Computed values

Task: estimate the DFT (r2SCAN) result for GdMn2Ge2 (space group I4/mmm) (remark: the magnetic order is undecided).
Answer: net magnetization 0.00 μ_B/atom
As measured, it has a saturation moment per atom of 0.72 μB (ThCr2Si2 type, 4.2 K, at 120 kOe).

Q: What does DFT (r2SCAN) give for InPtMg (space group F-43m)?
A: The net magnetization is 0.00 μ_B/atom.

Q: What does DFT (r2SCAN) give for Pd2Mg (space group Pnma)?
A: The net magnetization is 0.00 μ_B/atom.

Q: What does hybrid DFT (HSE06) give for MoCr7Cs24O28 (space group P1) (remark: the magnetic order is undecided)?
A: The net magnetization is 0.00 μ_B/atom.

Q: What does HSEsol give for BaW2O9Te (space group Pnma)?
A: The net magnetization is 0.00 μ_B/atom.

Task: estimate the DFT (r2SCAN) result for TiAl48Ge11O96 (space group C2/m).
Answer: net magnetization 0.00 μ_B/atom

Q: What does optB88-vdW give for 1T-TiTe2 (space group P-3m1)?
A: The net magnetization is 0.00 μ_B/atom.

Task: estimate the DFT (r2SCAN) result for HgBe26Se27 (space group F-43m).
Answer: net magnetization 0.00 μ_B/atom

Q: What does r²SCAN+U give for chervetite (lead pyrovanadate)?
A: The net magnetization is 0.00 μ_B/atom.

Q: What does DFT (r2SCAN) give for ZrCs2As2O8 (space group Pnma)?
A: The net magnetization is 0.00 μ_B/atom.

Q: What does DFT-PBEsol give for Ta2Zr4C5 (space group C2/m)?
A: The net magnetization is 0.00 μ_B/atom.

Q: What does hybrid DFT (HSE06) give for potassium hexahydroxostannate (space group R-3)?
A: The net magnetization is 0.00 μ_B/atom.

Task: estimate the DFT (r2SCAN) result for V15Zn24BiO64 (space group Cm).
Answer: net magnetization 0.00 μ_B/atom

Q: What does DFT-PBEsol give for V5B6 (space group Cmmm)?
A: The net magnetization is 0.00 μ_B/atom.

Task: estimate the DFT (r2SCAN) result for CdSr2O3 (space group Immm).
Answer: net magnetization 0.00 μ_B/atom

Q: What does r²SCANh give for Al8Ga7ScAg16S32 (space group I-4)?
A: The net magnetization is 0.00 μ_B/atom.